Computed values

With HSE06 hybrid DFT, we obtain for Ge2Sc2Te5 (P-3m1) (+2% biaxial strain in the (0001) plane, other dimensions held) a calculated smallest direct gap of 1.123 eV.
With HSE06@PBE, we obtain for ordered WSe0.5Te1.5 (P3m1) a calculated band gap of 1.16 eV.
With PET-OMat-S (machine-learned potential), we obtain for Li2VCo3O8 (R3m) a shear modulus (Hill average) of 67.89 GPa, a Young's modulus (Hill average) of 172.6 GPa, an elastic constant C11 of 241.6 GPa, an elastic constant C12 of 81.13 GPa, an elastic constant C13 of 72.36 GPa and an elastic constant C33 of 200.8 GPa.
Calculations on NbSF2 (P4/mmm) ((001) biaxial strain, ε = -1.5%) with revPBE yield a density of states within about 0.2 eV of the Fermi level of 0.471 states/eV per atom, a mean Fermi velocity of 4.921 10⁵ m/s and a mean in-plane stress, positive in tension of -4.255 GPa.